DFT results

Cs2V4O9 (P42/m), at 300 K by r2SCAN+U → frequency below which phonons contribute 50% of κ$_L$ 72 cm⁻¹, frequency below which phonons contribute 90% of κ$_L$ 494 cm⁻¹